Task: estimate the HSE06-D3(BJ)//r2SCAN+rVV10 result for the etch reaction NiF2(s) + 2 HNMe2(g) → Ni(NMe2)2(g) + 2 HF(g) of bulk NiF2 (space group P42/mnm) (remark: only r2SCAN+rVV10 has a lab check's verdict; its electronic state is in doubt).
Answer: overall reaction energy per atom removed 4.06 eV

Task: estimate the optB88-vdW//rev-vdW-DF2 result for CH3CH2I* on Ru(0001) bearing 1.9 pre-adsorbed 1,3-cyclohexadiene (chd) molecules per nm² (1.59 nm² cell, chd: 1,3-cyclohexadiene) (remark: the same calculation in rev-vdW-DF2 missed its lab check on clean surfaces).
Answer: adsorption energy (negative if bound) -1.34 eV

Task: estimate the RPBE + harmonic transition-state theory on rescaled rev-vdW-DF2 geometries and vibrations result for inward diffusion of S at the Ta(110) surface (1.6 S atoms/nm², from its most stable site up to 2.15 Å deep to that 2.15 to 4.3 Å deep) (remark: not checked against measurements; a host atom moved far off its site; the saddle leads to a state with a displaced host atom).
Answer: log10 of the rate constant in s⁻¹ (200 °C) -6.9, log10 of the rate constant in s⁻¹ (300 °C) -3.5 and log10 of the rate constant in s⁻¹ (400 °C) -1.1

Task: estimate the PBEsol result for the band of the O-H stretch of hydrogen-bonded OH bonded to two Hf (the lower in wavenumber of 2 such; one mode per cell) at the reacting site after the step O-H* + MoO2Cl2 → O-MoO2Cl* + HCl on hydroxylated (001) surface of monoclinic HfO2 with 7.6 bridging OH groups per nm² (in-plane cell area of 1.1 nm²) (remark: not checked against measurements; the product may have lower forms).
Answer: infrared intensity (per cell, field normal to the surface) 2.5 km/mol